Simulation summary

At the LAK ΔSCF on r²SCAN geometries level, the nearest metal to an H on metal at an O vacancy holding one H (charge -1; with two electrons trapped on metals) in a-InGaZnO (In:Ga:Zn = 2:1:2) (remark: not checked against measurements; a learned potential made the glass; most sites may ionize in a larger cell; some sites aren't minima in HSE06; some sites include a lasting rearrangement of the glass; most sites are probably less stable than at charge +1) shows a scatter (1σ) of the core-level In 3d binding-energy shift (over 5 sites where that is In) of 0.19 eV.
According to HSE06 ΔSCF on r²SCAN geometries, a metal with a share of the trapped electrons at interstitial H (charge -1; with two electrons trapped on metals) in a-InGaZnO (In:Ga:Zn = 3:1:1) (remark: not checked against measurements; a learned potential made the glass; most sites may ionize in a larger cell; most sites include a lasting rearrangement of the glass; most sites are probably less stable than at charge +1) has a scatter (1σ) of the core-level In 3d binding-energy shift (over 17 sites where that is In) of 0.30 eV.
According to r²SCAN ΔSCF, a metal with a share of the trapped electrons at an O vacancy holding one H (charge -1; with two electrons trapped on metals) in indium zinc oxide (amorphous, 1 In per 2 Zn) (remark: not checked against measurements; a learned potential made the glass; most sites may ionize in a larger cell; most sites are probably less stable than at charge +1) has a scatter (1σ) of the core-level In 3d binding-energy shift (over 7 sites where that is In) of 0.21 eV.
According to HSE06 ΔSCF on r²SCAN geometries, the metal atom (of those within 4 Å) whose 1s level changes most at an O vacancy (charge +2) in indium zinc oxide (amorphous, 5 In per 1 Zn) (remark: not checked against measurements; a learned potential made the glass; some sites aren't minima in HSE06; some sites include a lasting rearrangement of the glass) has a scatter (1σ) of the core-level In 3d binding-energy shift (over 7 sites where that is In) of 0.26 eV.
According to LAK ΔSCF on r²SCAN geometries, a metal with a share of the trapped electrons at interstitial H (charge -1; with two electrons trapped on metals) in a-In<sub>2</sub>O<sub>3</sub> (remark: not checked against measurements; a learned potential made the glass; most sites may ionize in a larger cell; some sites aren't minima in HSE06; most sites include a lasting rearrangement of the glass; most sites are probably less stable than at charge +1) has a scatter (1σ) of the core-level In 3d binding-energy shift (over 29 sites where that is In) of 0.22 eV.
According to LAK ΔSCF on r²SCAN geometries, a metal with a share of the trapped electrons at interstitial H (charge -1; with two electrons trapped on metals) in a-InGaZnO (In:Ga:Zn = 1:4:1) (remark: not checked against measurements; a learned potential made the glass; some sites may ionize in a larger cell; most sites include a lasting rearrangement of the glass; most sites are probably less stable than at charge +1) has a scatter (1σ) of the core-level In 3d binding-energy shift (over 9 sites where that is In) of 0.30 eV.
According to r²SCAN ΔSCF, a metal with a share of the trapped electrons at an O vacancy holding one H (charge -1; with two electrons trapped on metals) in low-density a-InGaZnO<sub>4</sub> (ρ = 5.53 g/cm³) (remark: not checked against measurements; a learned potential made the glass; some sites may ionize in a larger cell; some sites aren't minima in HSE06; some sites include a lasting rearrangement of the glass; most sites are probably less stable than at charge +1) has a scatter (1σ) of the core-level In 3d binding-energy shift (over 26 sites where that is In) of 0.29 eV and a scatter (1σ) of the core-level Zn 2p binding-energy shift (over 10 sites where that is Zn) of 0.42 eV.
According to HSE06 ΔSCF on r²SCAN geometries, the metal atom (of those within 4 Å) whose 1s level changes most at interstitial H (charge +1) in amorphous In-Zn oxide (In:Zn = 2:1) (remark: not checked against measurements; a learned potential made the glass; some sites include a lasting rearrangement of the glass) has a scatter (1σ) of the core-level In 3d binding-energy shift (over 4 sites where that is In) of 0.19 eV and a scatter (1σ) of the core-level Zn 2p binding-energy shift (over 4 sites where that is Zn) of 0.22 eV.
According to LAK ΔSCF on r²SCAN geometries, the nearest metal to an H on metal at an O vacancy holding one H (charge +1) in a-InGaZnO (In:Ga:Zn = 2:1:1) (remark: not checked against measurements; a learned potential made the glass; some sites include a lasting rearrangement of the glass) has a scatter (1σ) of the core-level In 3d binding-energy shift (over 7 sites where that is In) of 0.16 eV and a scatter (1σ) of the core-level Zn 2p binding-energy shift (over 6 sites where that is Zn) of 0.26 eV.